1. rutile tin dioxide (space group P4_2/mnm), mercury at the tin position, charge -1, spin 1/2, about C2h symmetry, nucleus: Hg with 6 O at 2.14 to 2.31 Å, part of the defect and with the most spin: DFT-HSE06 (remark: the isotropic part lacks core polarization) smallest-magnitude principal value of the ¹⁹⁹Hg hyperfine tensor -1470 MHz, ¹⁹⁹Hg hyperfine tensor eigenvalue of intermediate absolute value -1528 MHz, largest principal ¹⁹⁹Hg hyperfine interaction constant by absolute value -2003 MHz